an unsupported 8-cation-layer (010) slab cleaved from ferroelectric o-ZrO2 (Pca21) (polar c axis, optimized in-plane lattice constants, as-cut surface areas used, unpassivated) was studied in r²SCAN+rVV10 (remark: not checked against measurements), where its d_1,2 (cation layers numbered from the surface, mean of both surfaces) equals 2.274 Å, its d_2,3 (cation layers numbered from the surface, mean of both surfaces) equals 2.711 Å, its d_3,4 (cation layers numbered from the surface, mean of both surfaces) equals 2.346 Å and its d_4,5 (cation layers numbered from the surface, mean of both surfaces) equals 2.704 Å.

Within r²SCAN+rVV10, an unsupported (111) nanosheet comprising 8 cationic layers of m-Hf0.5Zr0.5O2 (P21/c) (Hf and Zr on alternate atomic planes, top and bottom surfaces each with 4 × (2 F in place of one O) per 49 Å² cell) (remark: not checked against measurements) is found to have a cation interlayer distance d_1,2, counted from the higher-vacuum-level face of 2.906 Å, a cation interlayer distance d_2,3, counted from the higher-vacuum-level face of 2.825 Å, a cation interlayer distance d_3,4, counted from the higher-vacuum-level face of 2.825 Å, a cation interlayer distance d_4,5, counted from the higher-vacuum-level face of 2.824 Å, a cation interlayer distance d_5,6, counted from the higher-vacuum-level face of 2.826 Å and a cation interlayer distance d_6,7, counted from the higher-vacuum-level face of 2.826 Å.

a freestanding HfO2 membrane with (100) faces and 6 cation layers, derived from the tetragonal P42/nmc polymorph (Miller indices referred to a 3.6 × 3.6 × 5.2 Å cell, clean surface) was studied in r²SCAN+rVV10 (remark: not checked against measurements; the film left that phase as it relaxed, and what it became depends on the search), where its d_1,2 (cation layers numbered from the surface, mean of both surfaces) equals 1.149 Å, its d_2,3 (cation layers numbered from the surface, mean of both surfaces) equals 2.499 Å and its d_3,4 (cation layers numbered from the surface, mean of both surfaces) equals 1.256 Å.